First-principles data

With LAK on r²SCAN geometries, we obtain for an O atom (bonded to 3 In and 1 Zn; 3.91 Å from the defect) at an O vacancy holding one H (charge +1; as H on metal; the missing O was bonded to 4 In; nearest metals In at 2.2 Å, In at 2.3 Å, In at 2.5 Å, In at 2.5 Å and Ga at 3.5 Å) in low-density amorphous InGaZnO4 (5.53 g/cm³) (remark: such values missed their lab check; a learned potential made the glass) a ¹⁷O quadrupole coupling constant (C_Q) of -2.24 MHz.